Computed values

compound & symmetry & functional & result \\
\hline
ordered MnSe$_{1.5}$S$_{0.5}$ & Pm, #6 & r²SCAN+rVV10 & rms vibrational amplitude of Mn in the a direction at 298 K 0.085 Å; root mean square displacement (RMSD) of Mn along the crystallographic b axis at 298 K 0.083 Å; u$_{rms}$ of Mn along c at 298 K 0.111 Å; rms vibrational amplitude of Se in the a direction at 298 K 0.093 Å; root mean square displacement (RMSD) of Se along the crystallographic b axis at 298 K 0.090 Å; u$_{rms}$ of Se along c at 298 K 0.107 Å \\
FeSr$_{2}$O$_{3}$ & Immm, #71 & r²SCAN+U & rms vibrational amplitude of O in the a direction at 298 K 0.106 Å; root mean square displacement (RMSD) of O along the crystallographic b axis at 298 K 0.080 Å; u$_{rms}$ of O along c at 298 K 0.077 Å \\
Fe2P-type Ni$_{2}$P & - & r2SCAN & u$_{rms}$ of Ni along c at 298 K 0.084 Å; root mean square atomic displacement (Ni, ⊥ c, 298 K) 0.098 Å; u$_{rms}$ of P along c at 298 K 0.079 Å; root mean square atomic displacement (P, ⊥ c, 298 K) 0.072 Å \\
ordered Ga$_{0.5}$Al$_{1.5}$O$_{3}$ & P-1, #2 & r2SCAN & rms vibrational amplitude of Ga in the a direction at 298 K 0.055 Å; root mean square displacement (RMSD) of Ga along the crystallographic b axis at 298 K 0.056 Å; u$_{rms}$ of Ga along c at 298 K 0.062 Å; rms vibrational amplitude of Al in the a direction at 298 K 0.060 Å; root mean square displacement (RMSD) of Al along the crystallographic b axis at 298 K 0.057 Å; u$_{rms}$ of Al along c at 298 K 0.060 Å \\
Na2MnP2O7 & P-1 & r²SCAN+U & rms vibrational amplitude of P in the a direction at 298 K 0.082 Å; root mean square displacement (RMSD) of P along the crystallographic b axis at 298 K 0.094 Å; u$_{rms}$ of P along c at 298 K 0.080 Å; rms vibrational amplitude of O in the a direction at 298 K 0.127 Å; root mean square displacement (RMSD) of O along the crystallographic b axis at 298 K 0.124 Å; u$_{rms}$ of O along c at 298 K 0.127 Å \\
Ba3NbP3O & Pnma & r²SCAN+rVV10 & rms vibrational amplitude of Ba in the a direction at 298 K 0.106 Å; root mean square displacement (RMSD) of Ba along the crystallographic b axis at 298 K 0.110 Å; u$_{rms}$ of Ba along c at 298 K 0.110 Å; rms vibrational amplitude of Nb in the a direction at 298 K 0.083 Å; root mean square displacement (RMSD) of Nb along the crystallographic b axis at 298 K 0.093 Å; u$_{rms}$ of Nb along c at 298 K 0.088 Å \\
orthorhombic TiLaO$_{3}$ & - & r²SCAN+U & rms vibrational amplitude of O in the a direction at 298 K 0.089 Å; root mean square displacement (RMSD) of O along the crystallographic b axis at 298 K 0.086 Å; u$_{rms}$ of O along c at 298 K 0.082 Å \\
Ho$_{2}$O$_{2}$CN$_{2}$ & P-3m1, #164 & r2SCAN & u$_{rms}$ of N along c at 298 K 0.073 Å; root mean square atomic displacement (N, ⊥ c, 298 K) 0.108 Å \\
Ba5SrO6 & C2/m & r2SCAN & rms vibrational amplitude of O in the a direction at 298 K 0.113 Å; root mean square displacement (RMSD) of O along the crystallographic b axis at 298 K 0.113 Å; u$_{rms}$ of O along c at 298 K 0.113 Å \\
KGeON & Pca21 & r2SCAN & rms vibrational amplitude of K in the a direction at 298 K 0.134 Å; root mean square displacement (RMSD) of K along the crystallographic b axis at 298 K 0.108 Å; u$_{rms}$ of K along c at 298 K 0.101 Å; rms vibrational amplitude of Ge in the a direction at 298 K 0.065 Å; root mean square displacement (RMSD) of Ge along the crystallographic b axis at 298 K 0.072 Å; u$_{rms}$ of Ge along c at 298 K 0.060 Å \\
Nb$_{4}$SiTe$_{4}$ & Pbam, #55 & r²SCAN+rVV10 & rms vibrational amplitude of Nb in the a direction at 298 K 0.080 Å; root mean square displacement (RMSD) of Nb along the crystallographic b axis at 298 K 0.082 Å; u$_{rms}$ of Nb along c at 298 K 0.070 Å; rms vibrational amplitude of Si in the a direction at 298 K 0.080 Å; root mean square displacement (RMSD) of Si along the crystallographic b axis at 298 K 0.080 Å; u$_{rms}$ of Si along c at 298 K 0.065 Å \\
ScSeS & C2/m, #12 & r2SCAN & rms vibrational amplitude of Sc in the a direction at 298 K 0.108 Å; root mean square displacement (RMSD) of Sc along the crystallographic b axis at 298 K 0.089 Å; u$_{rms}$ of Sc along c at 298 K 0.089 Å; rms vibrational amplitude of Se in the a direction at 298 K 0.104 Å; root mean square displacement (RMSD) of Se along the crystallographic b axis at 298 K 0.102 Å; u$_{rms}$ of Se along c at 298 K 0.119 Å \\